Q: What does HSE06 on r2SCAN+rVV10 geometries give for polar orthorhombic (Pca21) Hf₀.₅Zr₀.₅O₂ with Ce on 12.5% of the cation sites (epitaxially strained to the (001) plane of the polar phase at -2% biaxial strain, in its own lowest-energy orientation, single Hf₁₄Zr₁₄Ce₄O₆₄ SQS) (remark: not checked against measurements)?
A: The computed band gap (counting any defect levels) is 3.9 eV.

Q: What does HSE06 on r2SCAN+rVV10 geometries give for polar o-Hf₀.₅Zr₀.₅O₂ with 12.5% of the cations replaced by Cr and 3.12% of the O sites left vacant as compensation (no applied stress, one quasirandom Hf₁₄Zr₁₄Cr₄O₆₂ supercell, lowest-energy route found for polarity inversion of 32 f.u., path unconstrained) (remark: the saddle is unconfirmed)?
A: The computed band gap (at the transition state) is 3.8 eV.

Q: What does DFT-PBEsol give for monoclinic HfO₂ of space group P21/c doped with Sc at a 6.25% cation-site fraction and H at a 3.12% anion-site fraction (stress-free, Hf₃₀Sc₂O₆₂H₂ SQS supercell, one configuration) (remark: not checked against measurements)?
A: The computed band gap (counting any defect levels) is 4.1 eV.

Q: What does DFT-r2SCAN give for layered hexagonal phase of GaN containing zinc at 8.33% and zirconium at 8.33% of the cation sites, constrained to stay flat (epitaxially strained to the (0001) plane of the wurtzite phase at +2% biaxial strain, single Ga₄₀Zn₄Zr₄N₄₈ SQS) (remark: the same calculation in HSE06 missed its lab check)?
A: The computed band gap (counting any defect levels) is 1.8 eV.

Q: What does HSE06 on r2SCAN+rVV10 geometries give for 4L GaSe (AbbA BccB CbbC AccA stacking) (anion positions in capital letters, lowest atomic plane first) (remark: not checked against measurements)?
A: The computed band gap is 2.1 eV.

Q: What does DFT-HSE06 give for the tetragonal polymorph of Hf₀.₇₅Zr₀.₂₅O₂ (P42/nmc) with germanium replacing 6.25% of the host cations (stress-free, Hf₂₃Zr₇Ge₂O₆₄ SQS supercell, one configuration) (remark: not checked against measurements; the tetragonal cell is distorted, and is tetragonal only on average)?
A: The computed band gap (counting any defect levels) is 6.0 eV.

Task: estimate the r2SCAN+rVV10 result for polar orthorhombic (Pca21) Hf₀.₅Zr₀.₅O₂ with Ta on 12.5% of the cation sites and N on 6.25% of the anion sites (stress-free, Hf₁₄Zr₁₄Ta₄O₆₀N₄ SQS supercell, one configuration) (remark: not checked against measurements).
Answer: computed band gap (counting any defect levels) 3.5 eV

Task: estimate the HSE06 on r2SCAN+rVV10 geometries result for polar orthorhombic (Pca21) ZrO2 with N on 3.12% of the anion sites and H on 3.12% of the anion sites (stress-free, Zr32O60N2H2 cell, uniform polarization reversal with oxygen crossing the cation planes, through Pbcm).
Answer: computed band gap (at the transition state) 4.9 eV

Task: estimate the HSE06 on r2SCAN+rVV10 geometries result for polar o-Hf₀.₇₅Zr₀.₂₅O₂ with 3.12% of the cations replaced by Ca and 1.56% of the O sites left vacant as compensation (zero stress, single Hf₂₃Zr₈CaO₆₃ SQS cell, homogeneous polarization switching with polar and spacer layers interchanged) (remark: another path to the same state is lower).
Answer: computed band gap (at the transition state) 5.2 eV

Q: What does DFT-PBEsol give for the antipolar Pbca phase of HfO₂ with Al and P substituted on 9.38% and 9.38% of the cation sites, respectively (stress-free, Hf₂₆Al₃P₃O₆₄ SQS supercell, one configuration) (remark: not checked against measurements)?
A: The computed band gap (counting any defect levels) is 3.7 eV.

Task: estimate the HSE06 on r2SCAN+rVV10 geometries result for polar o-Hf₀.₇₅Zr₀.₂₅O₂ with 12.5% of the cations replaced by Sc and 3.12% of the O sites left vacant as compensation (no applied stress, one quasirandom Hf₂₁Zr₇Sc₄O₆₂ supercell, lowest-energy route found for polarity inversion of 32 f.u., path unconstrained).
Answer: computed band gap (at the transition state) 5.5 eV

Q: What does HSE06 on r2SCAN+rVV10 geometries give for a bilayer of BiTeCl (Te-Bi-Cl from the bottom) in AbC AcB stacking (anion positions in capital letters, lowest atomic plane first) (remark: not checked against measurements)?
A: The computed band gap is 1.5 eV.

Task: estimate the DFT (LDA) result for Co-substituted ZnO in the rocksalt structure (Co cation-site fraction 8.33%) (stress-free, Zn₄₄Co₄O₄₈ SQS supercell, one configuration) (remark: the same calculation in HSE06 missed its lab check).
Answer: computed band gap (counting any defect levels) 0.0 eV

Task: estimate the DFT-r2SCAN result for layered hexagonal phase of AlN containing magnesium at 8.33% and titanium at 8.33% of the cation sites, constrained to stay flat (epitaxially strained to the (0001) plane of the wurtzite phase at -1% biaxial strain, single Al₄₀Mg₄Ti₄N₄₈ SQS) (remark: the same calculation in HSE06 missed its lab check).
Answer: computed band gap (counting any defect levels) 1.4 eV

Task: estimate the HSE06 on r2SCAN+rVV10 geometries result for polar o-ZrO₂ with 12.5% of the cations replaced by Gd and 3.12% of the O sites left vacant as compensation (epitaxially strained to the (001) plane of the polar phase at -2% biaxial strain, in its own lowest-energy orientation, single Zr₂₈Gd₄O₆₂ SQS) (remark: not checked against measurements; 4f levels left out).
Answer: computed band gap (counting any defect levels) 5.0 eV

Q: What does HSE06 on r2SCAN+rVV10 geometries give for (Zn, Zr)-codoped w-AlN with Zn on 8.33% and Zr on 8.33% of cation sites (biaxially strained (+2%) (0001) film, single Al₄₀Zn₄Zr₄N₄₈ SQS, coherent polarization reversal through the layered hexagonal phase)?
A: The computed band gap (at the transition state) is 3.0 eV.

Q: What does PBEsol with spin-orbit coupling give for monolayer TaOCl₂ in the NbOI₂ structure (polar input structure, geometry optimized) (remark: not checked against measurements; it has no polar well)?
A: The computed band gap is 0.8 eV.

Task: estimate the HSE06 on r2SCAN+rVV10 geometries result for GaN (wurtzite), Nd content 25% of cation sites (fully relaxed, one Ga₃₆Nd₁₂N₄₈ SQS, uniform switching through the layered hexagonal (P6_3/mmc) structure) (remark: 4f levels left out).
Answer: computed band gap (at the transition state) 2.0 eV

Q: What does HSE06 on r2SCAN+rVV10 geometries give for polar orthorhombic (Pca21) Hf0.5Zr0.5O2 with Ge on 6.25% of the cation sites and Ce on 6.25% of the cation sites (stress-free, one quasi-random Hf14Zr14Ge2Ce2O64 cell, uniform polarization reversal with oxygen crossing the cation planes, through Pbcm)?
A: The computed band gap (at the transition state) is 3.9 eV.

Q: What does HSE06 on r2SCAN+rVV10 geometries give for polar orthorhombic (Pca21) ZrO2 with Ti on 12.5% of the cation sites ((111) film at -2% biaxial strain, one quasi-random Zr28Ti4O64 cell, uniform polarization reversal with the polar and spacer layers swapping roles)?
A: The computed band gap (at the transition state) is 4.8 eV.

Q: What does optB86b-vdW give for a bilayer of GaSe-type Ga2SeTe (Te-Ga-Ga-Se from the bottom) on SnSe2 in AbC AbbA stacking (registry given bottom first, anions in caps, strained to a shared lattice constant a) (remark: not checked against measurements; rough, as the gap is nearly or fully closed; a negative gap means that bands overlap)?
A: The computed band gap is 0.0 eV.

Q: What does HSE06 on r2SCAN+rVV10 geometries give for zinc blende AlN with Sr on 16.7% of the cation sites and Ti on 16.7% of the cation sites (stress-free, one quasi-random Al32Sr8Ti8N48 cell) (remark: this method missed its lab check)?
A: The computed band gap (counting any defect levels) is 2.6 eV.

Q: What does DFT-r2SCAN give for Ba/Mo co-doped tetragonal ZrO₂ (P42/nmc) with 3.12% Ba and 3.12% Mo on the cation sites (stress-free, Zr₃₀BaMoO₆₄ SQS supercell, one configuration) (remark: not checked against measurements)?
A: The computed band gap (counting any defect levels) is 2.6 eV.

Task: estimate the r2SCAN+rVV10 result for a bilayer of α-In2Se3-type In2Te3 (fourfold side down) in AbBcA BcCaB stacking (anion positions in capital letters, lowest atomic plane first) (remark: not checked against measurements; rough, as the gap is nearly or fully closed; a layer's own planes slip at some shifts, so it may keep its form only by symmetry).
Answer: computed band gap 0.1 eV